First-principles data

CsYTe4 (space group No. 124)
functional: r2SCAN+rVV10
ΔE_f: -1.1 eV/atom

Ca3Hf5C5O3 (space group No. 123)
functional: DFT-PBEsol
bulk modulus B: 180 GPa

CsYH4 (space group No. 125)
functional: DFT (r2SCAN)
volumetric mass density: 3.68 g/cm^3
cohesive energy: 2.78 eV/atom

SiCH2 (space group P3m1)
functional: DFT (r2SCAN)
total magnetic moment per atom: 0.0 Bohr magnetons per atom